- Cl diffusion along the Rh(111)/N-terminated TiN(111) coincidence interface, domain-matched at 16:13 surface unit cells, 13.9° twist, TiN carrying strains of -0.4% and -0.4%: PBEsol (remark: the same calculation in r2SCAN missed its lab check; an idealized interface) substitutional Cl energy relative to the most stable Cl site there 0.00 eV, ΔE(Cl_Rh–V_Rh) vs. the lowest-energy Cl configuration there 0.31 eV
- reaction [InI(H₂O)₅]²⁺(aq) + I⁻(aq) ⇌ [InI₂(H₂O)₄]⁺(aq) + H₂O: r²SCAN-D4/SMD//B3LYP-D4 with no outer waters (remark: the same calculation in ωB97M-V/SMD missed its lab check; the method's mean absolute error on like measurements is 10.1 log units) base-10 logarithm of the binding constant K at 25 °C 7.7
- planar-constrained hexagonal h-Zn₀.₆₇Mg₀.₃₃O doped with Hf on 4.17% of cation sites and charge-balanced by 4.17% cation vacancies, no applied stress, one SQS realization with cell contents Zn₂₈Mg₁₆Hf₂O₄₈: r²SCAN+rVV10 mean Bader charge on Zn atoms 1.30 e, mean Bader charge on Mg atoms 1.74 e, mean Bader charge on Hf atoms 2.60 e, mean Bader charge on O atoms -1.45 e
- NiGa [Pm-3m], (110) surface, 16.3 Å slab, relaxed in the 1×1 cell, cut between atomic planes 2.03 Å apart, with Ni and Ga outermost on both sides, for the Ni atom 0.25 Å below the outermost atom: r2SCAN atomic displacement along the outward surface normal from the bulk-truncated position -0.10 Å, lateral atomic relaxation from the bulk-truncated position 0.00 Å, Bader charge -0.29 e, shortest Ni-Ga interatomic distance 2.401 Å
- hydroxyl-covered (0001) face of alpha-Al₂O₃ with 15.3 bridged OH groups/nm², band of the symmetric Mo-Cl stretch of Cl bonded to Mo (mixed with the motion of the slab's own bonds; one mode per cell) at the reacting site before the step O-MoCl4* + H2O → O-MoCl3(OH)* + HCl (earlier: MoCl5 binds at O-H and loses Cl as HCl), supercell cross-section 1.4 nm²: rev-vdW-DF2 (remark: such values missed their lab check in r2SCAN+rVV10; less sure, as it couples to atoms that were held) harmonic frequency 348 1/cm
- Ge(100)-(2×1), with one H on each dimer atom, after replacing 4.7 H per nm² by F, removal of one surface atom as GeF(g), 1.28 nm² cell: HSE06//r²SCAN+rVV10 (remark: not checked against measurements; an upper bound) E_removal (easiest site found, any ligands from the surface) 4.33 eV
- rocksalt-structured ZnO with 4.17% of its cation sites taken by Na and 4.17% by Al, no applied stress, one SQS realization with cell contents Zn₄₄Na₂Al₂O₄₈: HSE06 on r²SCAN+rVV10 geometries (remark: this method missed its lab check) calculated energy gap (counting any defect levels) 2.84 eV
- cubic zinc-blende ZnS with 16.7% of the cations substituted by Cd, no applied stress, one SQS realization with cell contents Zn₄₀Cd₈S₄₈: PBEsol (remark: not checked against measurements) a-axis lattice constant 5.432 Å
- solution-phase (water) cleavage of Ge-H in cluster GeH₂(SiH₃)-H representing SiGe, by HF accompanied by H₃O⁺, reactants plus 3 explicit H2O, preformed etchant complex conc. 1 M, direct non-adduct route: PBE0-D3(BJ)/SMD//B3LYP-D4 (remark: this method missed its lab check; the change with temperature is unreliable; ωB97M-V's barriers for Ge and SiGe are far above those from measured etch rates) log10 of the Eyring rate constant per bond (s⁻¹) at 80 °C and 1 M preassociated etchant -7.8
- cubic SrTiO3 (Pm-3m) with Zr on 6.25% of the Ti sites (1.0×10²¹ cm⁻³), periodic array of neutral dopants, at the undoped r2SCAN lattice, no spin-orbit coupling: LAK on r²SCAN geometries (remark: not checked against measurements; forms that distort the whole host were lower) v_doped/v_undoped (conduction band velocity, supercell folding corrected, at the filling level for one electron per dopant) 1, conduction-band unfolding weight at the nominal Fermi energy for one electron per impurity 81 %, Zr character of the CB (at EF for 1 e⁻ per dopant) 1.5 %, replaced-atom character of the undoped conduction band at the energy corresponding to a filling of one electron per dopant 6.1 %
- monoclinic HfO2 [P21/c], Si on Hf's site next to a vacancy of O, on the O site with 3 Hf neighbours at a mean 2.08 Å, net spin 0 μB at charge +2 and 1 μB at charge +1: DD-r²SCAN (remark: one charge is never the lowest (negative U); the host also self-traps holes; such barriers missed their lab check, and real ones can be far lower) Marcus barrier for valence-band hole capture by the +1 charge state 1.88 eV
- reactant complex of the gas-phase reaction HfCpCl3 + Si(OH)(OSiH3)3 → Hf(OH)Cl3 + Si(OSiH3)3(cyclo[CHCHCHCHCH]), singlet; second reactant: a molecular model of a lone silanol; surface modeled: silica: r²SCAN-D4//ωB97X-D3(BJ) (remark: not checked against measurements) H_rel (298 K, separated reactants as zero) -53.5 kJ/mol